Computed values

AgGaGeSiAs4 (space group I-4, tetragonal), temperature: 300, grain: 50 | Boltzmann equation in r²SCAN | directionally averaged lattice thermal conductivity κL at 300 K from the r2SCAN phonon BTE: 9.37 W/(m K) | minimum principal component of κph(300 K) from the BTE at the r²SCAN level: 8.17 W/(m K) | κph anisotropy ratio (max/min, 300 K, r2SCAN-BTE): 1.22 | average frequency-normalised phonon linewidth at 300 K (Boltzmann transport, r2SCAN): 0.84 % | off-diagonal share of the lattice thermal conductivity at 300 K from r2SCAN Boltzmann transport: 0.74 % | mean phonon thermal conductivity κph at 300 K and 50 nm grain size calculated with the r2SCAN functional: 3 W/(m K)
NiSn(BO3)2 (space group R-3, rhombohedral) | Boltzmann equation in r²SCAN+U | relative contribution of phonon coherences to the lattice thermal conductivity at 300 K (BTE, r2SCAN+U): 1.26 % | mean relative phonon linewidth at 300 K (BTE, r2SCAN+U): 0.86 %
MoNiB (space group Pnma, orthorhombic) | r²SCAN | magnetic moment per atom: 0.0 μB/atom
YGe3 (space group Cmcm, orthorhombic), (1 3 1)-oriented surface | r²SCAN+rVV10 | electron work function: 3.9 eV
Ca5Al2Sb6 (space group Pbam, orthorhombic) | r²SCAN with the gap of HSE06, with independent particles | thin-film extinction coefficient (k) at λ = 365 nm: 2.36 | n_film(365 nm): 3.95
MgZn3Si4P8 (space group P-4) | r²SCAN+rVV10 | magnetic moment per atom: 0.0 μB/atom
TlAgTe (space group Pnma, orthorhombic) | r²SCAN+rVV10 | mass density: 8.79 g/cm^3 | formation energy with respect to competing phases: -11 meV per atom | cohesive energy (E_coh): 2.92 eV per atom
Ba3SrGa3Al3O12Te (space group R3, rhombohedral), temperature: 300 | Boltzmann equation in PET-MAD, on a structure that the potential relaxed and DFT didn't | off-diagonal share of the lattice thermal conductivity at 300 K in an MLIP-based BTE calculation: 26.48 % | MLIP-BTE ratio of four-phonon to total scattering for heat-conducting modes at T = 300 K: 5.9 % | Λ at κ_cum/κL = 0.5 (MLP-based phonon BTE, 300 K): 14.9 nm | aa component of the lattice thermal conductivity tensor at 300 K (phonon Boltzmann equation, ML interatomic potential): 1.20 W/(m K) | lattice contribution to the thermal conductivity along b at 300 K (Boltzmann transport, ML interatomic potential): 1.20 W/(m K) | lattice contribution to the c-axis thermal conductivity at 300 K from Boltzmann transport theory with a machine learning potential (MLP): 1.59 W/(m K)
CaIrH3 (space group Cmcm, orthorhombic) | r²SCAN | E_f: -0.5 eV per atom
B8AsP (space group R3m, rhombohedral) | r²SCAN+rVV10 | E_f: -0.2 eV per atom
NaTi2BrCl8 (space group P21) | r²SCAN+U+rVV10 | magnetic moment per atom: 0.0 μB/atom
YAlTeO6 (space group P312, trigonal) | HSE | E_f: -2.5 eV per atom
RaIn4Te7 (space group Pc, monoclinic), temperature: 300 | Boltzmann equation in r²SCAN | directionally averaged lattice thermal conductivity κL at 300 K from the r2SCAN phonon BTE: 0.23 W/(m K) | minimum principal component of κph(300 K) from the BTE at the r²SCAN level: 0.20 W/(m K) | κph anisotropy ratio (max/min, 300 K, r2SCAN-BTE): 1.41 | mean phonon Γ/ω (r2SCAN, 300 K): 4.3 % | proportion of the phonon thermal conductivity due to interband tunnelling at 300 K in r2SCAN: 41 %
Cu3Ge2Si3P6 (space group I-43m, cubic) | r²SCAN | magnetic moment per atom: 0.0 μB/atom
ZnAlON (space group Pmc2_1, orthorhombic) | Boltzmann equation in the hybrid HSE06 | proportion of lattice thermal conductivity due to interband phonon tunnelling at 300 K (Boltzmann transport, HSE06): 0.62 % | κL,max/κL,min at 300 K (HSE06, BTE): 1.30 | lowest principal lattice thermal conductivity (LTC) at 300 K from an HSE06 phonon BTE calculation: 23.01 W/(m K) | mean ratio of phonon linewidth to phonon frequency at 300 K from the Boltzmann equation with HSE06 force constants: 1.04 % | average κL at 300 K (HSE06, BTE): 26.60 W/(m K) | κl,avg (HSE06, T = 300 K, grain size 20 nm): 6.4 W/(m K)
AuZn2InSb8 (space group P21), temperature: 300 | Boltzmann equation in PET-MAD, on a structure that the potential relaxed and DFT didn't | off-diagonal share of the lattice thermal conductivity at 300 K in an MLIP-based BTE calculation: 9.71 % | MLIP-BTE ratio of four-phonon to total scattering for heat-conducting modes at T = 300 K: 12.2 % | Λ at κ_cum/κL = 0.5 (MLP-based phonon BTE, 300 K): 38.2 nm | aa component of the lattice thermal conductivity tensor at 300 K (phonon Boltzmann equation, ML interatomic potential): 0.84 W/(m K) | lattice contribution to the thermal conductivity along b at 300 K (Boltzmann transport, ML interatomic potential): 0.87 W/(m K) | lattice contribution to the c-axis thermal conductivity at 300 K from Boltzmann transport theory with a machine learning potential (MLP): 0.99 W/(m K)